Zn2SiSe4 [I-4, #82] by HSE06 -> calculated lowest direct bandgap 2.77 eV, calculated band gap with SOC 2.64 eV